Computed values

rVV10 predicts that YAgSe2 (space group R-3m, rhombohedral) has an elastic stiffness constant C33 of 71.29 GPa, an elastic stiffness constant C44 of 7.43 GPa, a Poisson's ratio (Voigt–Reuss–Hill average) of 0.378, a polycrystalline P-wave velocity of 3.691 km/s, a shear sound speed (polycrystalline) of 1.636 km/s and a θ_D^el of 188.6 K.

DFT (PBEsol) predicts that Ni7AuSn8 (space group P-3m1, trigonal) has an elastic stiffness constant C33 of 214.9 GPa, an elastic stiffness constant C44 of 76.63 GPa, a Poisson's ratio (Voigt–Reuss–Hill average) of 0.321, a polycrystalline P-wave velocity of 4.546 km/s, a shear sound speed (polycrystalline) of 2.335 km/s and a θ_D^el of 300.3 K.